With r2SCAN0, we obtain for Sb<sub>2</sub>S<sub>3</sub> (space group Pmn2<sub>1</sub>) a calculated smallest direct gap of 2.920 eV. Experiment gives Sb2S3 (Pnma) a smallest direct gap of 1.72 eV (single crystal, direct, optical absorption).